Simulation summary

With r2SCAN with spin-orbit coupling, ΔSCF scaled to measurement, we obtain for Ba1 F1 O4 Sc1 Si1 (C2/c) an energy of Pb²⁺'s A band in absorption of 4.58 eV. Calculations on Ba2Sc2(B2O5)(BO3)2 (C2/c) with r2SCAN with spin-orbit coupling, ΔSCF scaled to measurement yield an energy of Pb²⁺'s A band in absorption of 5.05 eV.